Formula & System & Functional & Remark & out-of-plane electric field E$_{film}$ (negative if opposed to the polarization P) [MV/cm] \\
\hline
shorted FeCAP made of (001)-oriented Pca21 HfO$_2$ and W(110) electrodes & 8 cation planes thick, bcc W strained to fit the film, abrupt single-domain model, polarization counted from cubic fluorite, with 1/2 O removed for each outermost cation at its top interface, polarized away from the top interface & r2SCAN+rVV10 & not checked against measurements & 3.1 \\
a shorted capacitor of wurtzite Al0.67Sc0.33N (0001) on Pt(111) and under Zr-ended ZrN(111) & 8 cation planes thick, ordered alloy with zigzag chains of the rarer cation, fcc Pt and rock-salt ZrN strained to fit the film, abrupt single-domain model, polarized toward the top interface & LDA on r2SCAN+rVV10 geometries & not checked against measurements; a band edge may be pinned at the Fermi level & -6.7 \\
a shorted capacitor of wurtzite AlN (0001) between Pt(111) electrodes & 8 cation planes thick, fcc Pt strained to fit the film, abrupt single-domain model, with 1/3 N removed and 1/3 O added for each outermost cation at its top interface, polarized away from the top interface & r2SCAN+rVV10 & not checked against measurements; an electrode reconstructed & 0.7 \\
a shorted capacitor of polar (Pca21) Hf0.5Zr0.5O2 (001) between W(110) electrodes & 8 cation planes thick, ordered alloy, bcc W strained to fit the film, abrupt single-domain model, polarization counted from cubic fluorite, with Mg in place of all the outermost cations and 1 O removed for each outermost cation at its top interface, polarized away from the top interface & r2SCAN+rVV10 & not checked against measurements; the film became distorted at an interface & -4.3 \\